Simulation summary

Crystal & Functional & Remark & Energy of the hard-core configuration [meV per b] \\
\hline
tungsten–10% rhenium alloy with no applied strain & VASP (PBE) with frozen cores & counted from the easy core & 110 \\
W strained −0.6% glide, +1% normal & PBE in a virtual crystal & counted from the easy core & 133 \\